Calculated properties

Formula; System; Method; Remark; Outward normal displacement of Cl at t = 10.19 fs [Å]; Outward normal displacement of Cl at t = 22.19 fs [Å]; Outward normal displacement of Cl at t = 36.3 fs [Å]; Outward normal displacement of Cl at t = 50.09 fs [Å]; Outward normal displacement of Cl at t = 69.33 fs [Å]
(100) surface of molybdenum, initially bare, with 1.3 chlorine atoms added per square nanometer; recoil ejection of Cl from the surface, outermost Cl atom with 2 Cl-Mo bonds to the surface, 4.892 eV recoil along the outward surface normal, 0.79 nm² cell, 0 K, single trajectory; r2SCAN molecular dynamics; the fragment may still share charge with the slab where its flight was stopped; 0.51; 1.04; 1.58; 2.02; 2.55